Computed values

## β-carborundum, interstitial Fe atom, N_defect = 1e20 cm^-3, charge state +2, free-carrier scattering omitted
HSE06 (partly with r²SCAN force constants) + T-matrix and Boltzmann transport results
remark: the same calculation in r2SCAN missed its lab check on dopants that give free carriers; the defect's scattering is probably a little low; may not be converged in the phonon mesh
lattice thermal conductivity (LTC) at T = 200 K: 388 W m-1 K-1
lattice thermal conductivity (LTC) at T = 400 K: 207 W m-1 K-1
lattice thermal conductivity (LTC) at T = 600 K: 146 W m-1 K-1

## α-aluminum(III) oxide, H on the O site, direction-averaged, q = +1, n_def = 1e20 cm⁻³, carrier-phonon scattering not included
HSE06 (partly with r²SCAN force constants) + T-matrix and Boltzmann transport results
remark: the same calculation in r2SCAN missed its lab check on dopants that give free carriers; the defect's scattering is probably a little low
lattice thermal conductivity (LTC) at T = 200 K: 62.2 W m-1 K-1
lattice thermal conductivity (LTC) at T = 400 K: 24.1 W m-1 K-1
lattice thermal conductivity (LTC) at T = 600 K: 15.6 W m-1 K-1

## C [Fd-3m], Rh on C's site, charge +1, no free-carrier scattering, 1e20 defects/cm³
HSE06 (partly with r²SCAN force constants) + T-matrix and Boltzmann transport results
remark: the same calculation in r2SCAN missed its lab check on dopants that give free carriers; from a small supercell, whose images affect the defect strongly
lattice thermal conductivity (LTC) at T = 200 K: 804 W m-1 K-1
lattice thermal conductivity (LTC) at T = 400 K: 553 W m-1 K-1
lattice thermal conductivity (LTC) at T = 600 K: 487 W m-1 K-1

## ZnInGaO4 (IGZO) [R3m], Er on the In site, ordered structure, neutral defects, concentration 1 × 10²⁰ cm⁻³, directionally averaged
r²SCAN + T-matrix and Boltzmann transport results
remark: this method missed its lab check; the real, disordered material conducts heat much less well
lattice thermal conductivity (LTC) at T = 200 K: 36.9 W m-1 K-1
lattice thermal conductivity (LTC) at T = 400 K: 15.8 W m-1 K-1
lattice thermal conductivity (LTC) at T = 600 K: 10.2 W m-1 K-1